First-principles data

According to DFT-HSE06, monoclinic digallium trisulfide (Cc, #9) has a calculated least direct gap of 2.95 eV. Experiment gives it an optical gap of 3.44 eV (α, monoclinic).
According to r2SCAN+U, monoclinic Li5Fe3Ga2O10 (Pm, #6) has a density of 3.85 g/cm³ and an energy above competing phases of 21 meV/atom.
According to DFT-r2SCAN, monoclinic LaAuAs2 (P21/m, #11) has a density of 8.86 g/cm³, an energy above competing phases of 9 meV/atom, a cohesive energy of 4.20 eV/atom and a states at Fermi level of 0.13 per eV per atom.
At the HSEsol level, triclinic LiSn2Cl5 (P1, #1) shows a calculated band gap of 3.2 eV.